| Crystal | Space group | Method | Result |
|---|---|---|---|
| AlAg3Y6 | No. 11 | r²SCAN | N(EF) 0.72 per eV per atom |
| In2Au7Sr2 | No. 12 | r²SCAN | volume-normalized absorption cross section of a small nanosphere in water (400–700 nm) 28 μm²/μm³; volume-normalized absorption cross section of a small nanosphere in water (700–1350 nm) 4.3 μm²/μm³ |
| CrNi6Ga | P4/mmm | r²SCAN | ρλ figure of merit along the worst transport axis 16.5 ×10⁻¹⁶ Ω m²; current spin polarization 7 % |
| CdK2Rb2As2 | No. 166 | r2SCAN+rVV10 | NN Cd–As separation 2.48 Å; NN K–As separation 3.25 Å; NN Rb–As separation 3.54 Å |